- HfBr4 adsorbed on bare Co(0001), coverage 1.19 per nm², intact: rev-vdW-DF2 d_min(Hf_ads-Co_surf) 2.28 Å